First-principles data

2H-aluminum nitride, Ru dopant on an Al site (Ru_Al), charge -2, spin 3/2, about C3v symmetry, nucleus: Al with 4 N at 1.88 to 1.89 Å, 5.23 Å from the atom with the most spin | DD-PBE0 on HSE06 geometries (remark: the isotropic part lacks core polarization) | ²⁷Al isotropic hyperfine coupling constant: 2.18 MHz | axial part b of the aluminum-27 hyperfine interaction (A∥ = A_iso + 2b): 0.26 MHz